Calculated properties

[HSE06] alpha-Al2O3, B substituting for O: highest stable charge = 5 e, lowest stable charge = -3 e
[DD-RSH-CAM] ferroelectric LiNbO3 in R3c, Zr substituting for Nb (remark: a further charge may be stable; this method missed its lab check): highest stable charge = 3 e, lowest stable charge = -1 e
[r2SCAN+rVV10 with HSE06 band edges] alpha-GeSe, Zn substituting for Ge (remark: a charge may not be stable): highest stable charge = 0.00 e, lowest stable charge = -2 e
[r2SCAN+rVV10 with HSE06 band edges] zinc blende InP, K in an interstitial position (remark: a lower state may be missing): highest stable charge = 1 e, lowest stable charge = 0.00 e